At the collision-limit rate theory on CCSD(T)//ωB97X-D3(BJ) level, Ti(CH3)F3 + Al(CH3)3 → Ti(CH3)2F2 + Al(CH3)2F (gas-phase ligand exchange) (remark: not checked against measurements; no saddle was found, and the real rate may be far lower) shows an upper bound on log10 k_HPL at 100 °C (k in cm³/molecule/s) of -9.5, an upper bound on log10 k_HPL at 200 °C (k in cm³/molecule/s) of -9.5, an upper bound on log10 k_HPL at 300 °C (k in cm³/molecule/s) of -9.4 and an upper bound on log10 k_HPL at 400 °C (k in cm³/molecule/s) of -9.4.
At the PBEsol level, the band of the symmetric C-H stretch of CH3 bonded to N (2 modes per cell) at the reacting site after the step SiMe3(NMe2) → SiMe3* + NMe2* on bare gold (111) substrate (cell area 1.2 nm²) (remark: the real surface's full reconstruction is left out; the product may have lower forms) shows an average bond length for the stretching mode of 1.111 Å.
At the PBEsol on r2SCAN geometries level, indium diffusing by the vacancy mechanism in NbN in P-6m2, No. 187 (substituting for Nb, as a complex with a vacant Nb site) (remark: not checked against measurements) shows an impurity–vacancy binding energy (positive if attractive) of 0.46 eV.
According to r2SCAN, Al(i) in alpha-Al2O3 (net magnetization 1 μB (q = 0), 0 μB (q = -1), metastable geometry for q = 0) has a configuration coordinate displacement ΔQ for the 0/-1 transition of 1.80 amu^½ Å and a largest shift in atomic position between the relaxed 0 and -1 charge states of 0.21 Å.
According to HSE06 ΔSCF on r2SCAN+rVV10 geometries, an O atom (in C3H9O4Si; bonded to O and Si) of the adsorbed product of the step O-SiHMe(OEt)* + O3 → O-SiH(OEt)(OOOMe)* (earlier: SiHMe(OEt)2 binds at O-H and loses OEt as EtOH) on low-cristobalite SiO2 (101) facet terminated by single silanols at 4.9/nm² (coverage = 0.61/nm2) (remark: its lab check passed, but had no case like this; the product may have lower forms; less sure, as electrons probably drifted into a level that the hole pulls down) has an O 1s core-level binding energy (CLBE, from the surface's pre-adsorption vacuum level, aligned to one measured peak) of 538.51 eV and an O 1s CLS relative to the substrate component of 0.56 eV.
At the LAK on r2SCAN geometries level, an O atom (bonded to 3 In and 1 Zn; 3.09 Å from the defect) at interstitial H (charge -1; as H on metal; nearest metals Zn at 1.7 Å, Zn at 1.9 Å, In at 2.3 Å, Ga at 2.4 Å and Zn at 3.1 Å) in amorphous In-Ga-Zn-O (In:Ga:Zn = 5:1:3) (remark: such values missed their lab check; a learned potential made the glass; usually not the lowest form at this charge) shows a ¹⁷O quadrupolar coupling constant C_Q of 1.67 MHz.
According to r2SCAN on HSE06 geometries, interstitial C in beta-Ga2O3 in C2/m (charge +1, spin 1/2, about C1 symmetry, nucleus: C with 2 O at 1.34 to 1.40 Å and 1 Ga at 1.89 Å, part of the defect and with the most spin) (remark: this charge is never the stable one; in a test radical the isotropic part was over 25% off the all-electron value) has a ¹³C isotropic hyperfine parameter a_iso of 176 MHz and an anisotropic ¹³C HFC A_aniso (A∥ = A_iso + 2A_aniso) of 77.2 MHz.
At the PBEsol on HSE06 geometries level, Ge on Zr's site next to Ge on Zr's site in monoclinic ZrO2 in P21/c (charge -1, spin 1/2, about C1 symmetry, nucleus: O with 3 Zr at 2.13 to 2.24 Å and 1 Ge at 2.41 Å, 2.41 Å from the atom with the most spin) (remark: this charge is never the stable one) shows an isotropic hyperfine parameter a for ¹⁷O of -39.7 MHz, an anisotropic ¹⁷O hyperfine coupling constant b (A∥ = a + 2b) of -11.4 MHz, a quadrupolar coupling constant χ of oxygen-17 of -0.98 MHz and a Voronoi atomic spin population ρ of 0.086 electrons.
At the optB88-vdW on rev-vdW-DF2 geometries level, an ordered monolayer of the sulfonic acid C18H38O3S (R-SO3H → RSO3* + H*, R = octadecyl, H* on a surface anion) on bare wurtzite ZnO(10-10) (packing density 2.98 molecules/nm², 1 per supercell) (remark: not checked against measurements) shows an average reaction energy per adsorbate (uncoated surface and gas as reference, negative = favourable) of -4.84 eV.
At the ωB97M-V/SMD//B3LYP-D4 level, the first intermediate in the aqueous cleavage of the Si-Si bond of Si(OH)3-Si(GeH3)3 (a cluster model of SiGe) by HF (3 further explicit waters, etchant at 1 mol/L, associative path; at this point: adduct) shows a Wiberg bond index of the Si–Si bond to the leaving group of 0.83, a partial charge on the central Si from IAO population analysis of 1.61 e, an intrinsic atomic orbital (IAO) charge of the departing silicon of -0.14 e and a Si-F Wiberg bond order (new bond) of 0.45.
At the PBEsol level, the step along [001] on the (110) surface of Rh in Fm-3m (unreconstructed, one layer high, from the vicinal (430) surface with terraces 9.3 Å wide, for the Rh atom with 6 neighbours within 3.20 Å) shows a displacement Δz from the ideal bulk site along the outward normal of the vicinal surface of -0.15 Å, an average change from bulk in the lengths of bonds to neighboring atoms of -2.6 % and an ε_d − E_F (occupied states only) of -2.18 eV.
According to r2SCAN, the Mn_Ru-N_i pair in Ru in P6_3/mmc, No. 194 (96-site cell, 1.78 Å separation, no common host neighbours, N with 3 Ru neighbours) has a shortest nitrogen-ruthenium distance of 1.87 Å.